Computed values

[r2SCAN+rVV10] monoclinic Hf0.5Zr0.5O2, space group P21/c, doped with scandium (6.25% of cation sites) and containing 1.56% compensating oxygen vacancies, clamped to the polar phase's (001) plane at -3% biaxial strain, in its own lowest orientation, one quasi-random Hf15Zr15Sc2O63 cell: Z*(Sc), mean = 3.91 e, Z*(Hf), mean = 5.16 e, Z*(Zr), mean = 5.26 e, Z*(O), mean = -2.60 e